First-principles data

DFT (PBEsol) gives HfSiN2O (No. 9) a mean distance from the Hf site to its 4 nearest neighbours of 2.052 Å.
DFT (PBEsol) gives BaAl2HfO6 (P21/m) a mean distance from the Hf site to its 4 nearest neighbours of 2.000 Å.
DFT (PBE) predicts that Ge5HfN8 (No. 6) has a mean distance from the Hf site to its 4 nearest neighbours of 2.007 Å.
DFT (r2SCAN) gives HfSiO4 (P2) a mean distance from the Hf site to its 4 nearest neighbours of 1.966 Å.
DFT (PBEsol) gives HfSi2N4 (No. 11) a mean distance from the Hf site to its 4 nearest neighbours of 2.033 Å.
DFT-LDA gives GeHf5N8 (Pm) a mean distance from the Hf site to its 4 nearest neighbours of 2.046 Å.
DFT (PBE) predicts that HfSiC2 (No. 6) has a mean distance from the Hf site to its 4 nearest neighbours of 2.209 Å.
DFT (PBEsol) predicts that HfGeSiO6 (No. 3) has a mean distance from the Hf site to its 4 nearest neighbours of 1.926 Å.